First-principles data

Crystal & Functional & Remark & Result \\
\hline
coherent epitaxial Co film on Pd(100) & PBEsol & the same calculation in r2SCAN+rVV10 missed its lab check on wetting & energy per atom to add ML 1, referenced to strain-free bulk metal (negative if wetting) 0.58 eV; film growth energy per atom for monolayer 2, referenced to the relaxed bulk metal -0.04 eV; film growth energy per atom for monolayer 3, referenced to the relaxed bulk metal 0.20 eV; change in surface energy on adding the first monolayer, relative to the bulk metal 1.23 J/m2; adsorption energy per atom of the first monolayer, free-atom reference (positive = exothermic) 5.24 eV; subsurface burial energy of the first monolayer, per atom (negative if burial is favored) -0.63 eV \\
coherent epitaxial Pd film on Nb(110) & RPBE & the same calculation in r2SCAN+rVV10 missed its lab check on wetting; this method wrongly makes the bulk metal magnetic & energy per atom to add ML 1, referenced to strain-free bulk metal (negative if wetting) -1.01 eV; film growth energy per atom for monolayer 2, referenced to the relaxed bulk metal 0.25 eV; film growth energy per atom for monolayer 3, referenced to the relaxed bulk metal 0.13 eV; change in surface energy on adding the first monolayer, relative to the bulk metal -2.07 J/m2 \\
coherent epitaxial Ta film on Mo(110) & r²SCAN+rVV10 & this method missed its lab check on wetting & energy per atom to add ML 1, referenced to strain-free bulk metal (negative if wetting) -0.26 eV; film growth energy per atom for monolayer 2, referenced to the relaxed bulk metal -0.04 eV; film growth energy per atom for monolayer 3, referenced to the relaxed bulk metal 0.09 eV; change in surface energy on adding the first monolayer, relative to the bulk metal -0.60 J/m2; adsorption energy per atom of the first monolayer, free-atom reference (positive = exothermic) 8.57 eV; subsurface burial energy of the first monolayer, per atom (negative if burial is favored) -0.02 eV \\
pseudomorphic Co on clean MgO(100) & r²SCAN+rVV10 & this method missed its lab check on wetting; the reference is hcp Co, though this method puts fcc lower & energy per atom to add ML 1, referenced to strain-free bulk metal (negative if wetting) 2.25 eV; film growth energy per atom for monolayer 2, referenced to the relaxed bulk metal -0.53 eV; film growth energy per atom for monolayer 3, referenced to the relaxed bulk metal 0.41 eV; change in surface energy on adding the first monolayer, relative to the bulk metal 4.10 J/m2 \\
coherent epitaxial Ir film on Ag(100) & r²SCAN+rVV10 & this method missed its lab check on wetting & energy per atom to add ML 1, referenced to strain-free bulk metal (negative if wetting) 2.03 eV; film growth energy per atom for monolayer 2, referenced to the relaxed bulk metal -0.28 eV; film growth energy per atom for monolayer 3, referenced to the relaxed bulk metal 0.28 eV; change in surface energy on adding the first monolayer, relative to the bulk metal 3.92 J/m2; adsorption energy per atom of the first monolayer, free-atom reference (positive = exothermic) 5.55 eV; subsurface burial energy of the first monolayer, per atom (negative if burial is favored) -0.68 eV \\
coherent epitaxial Hf film on W(100) & PBEsol & the same calculation in r2SCAN+rVV10 missed its lab check on wetting & energy per atom to add ML 1, referenced to strain-free bulk metal (negative if wetting) -1.58 eV; film growth energy per atom for monolayer 2, referenced to the relaxed bulk metal 0.13 eV; film growth energy per atom for monolayer 3, referenced to the relaxed bulk metal 0.09 eV; change in surface energy on adding the first monolayer, relative to the bulk metal -2.54 J/m2; adsorption energy per atom of the first monolayer, free-atom reference (positive = exothermic) 8.64 eV; subsurface burial energy of the first monolayer, per atom (negative if burial is favored) 1.98 eV \\
coherent epitaxial Ta film on Ir(100) & RPBE & the same calculation in r2SCAN+rVV10 missed its lab check on wetting & energy per atom to add ML 1, referenced to strain-free bulk metal (negative if wetting) -0.30 eV; film growth energy per atom for monolayer 2, referenced to the relaxed bulk metal -0.12 eV; film growth energy per atom for monolayer 3, referenced to the relaxed bulk metal 0.22 eV; change in surface energy on adding the first monolayer, relative to the bulk metal -0.63 J/m2; adsorption energy per atom of the first monolayer, free-atom reference (positive = exothermic) 7.77 eV; subsurface burial energy of the first monolayer, per atom (negative if burial is favored) -1.04 eV \\
coherent epitaxial Au film on Mo(100) & rev-vdW-DF2 & the same calculation in r2SCAN+rVV10 missed its lab check on wetting & energy per atom to add ML 1, referenced to strain-free bulk metal (negative if wetting) -0.82 eV; film growth energy per atom for monolayer 2, referenced to the relaxed bulk metal -0.01 eV; film growth energy per atom for monolayer 3, referenced to the relaxed bulk metal 0.04 eV; change in surface energy on adding the first monolayer, relative to the bulk metal -1.33 J/m2; adsorption energy per atom of the first monolayer, free-atom reference (positive = exothermic) 4.19 eV; subsurface burial energy of the first monolayer, per atom (negative if burial is favored) 2.23 eV \\